gallium arsenide GaAs, interstitial W atom, charge +1, spin 1/2, about C3v symmetry, nucleus: As with 4 Ga at 2.37 to 2.46 Å, 5.11 Å from the atom with the most spin by HSE06 (remark: the isotropic part lacks core polarization; in a test radical the isotropic part was over 25% off the all-electron value) → isotropic hyperfine coupling to arsenic-75 64.5 MHz, ⁷⁵As dipolar hyperfine coupling A_dip (A∥ = A_iso + 2A_dip) 12.3 MHz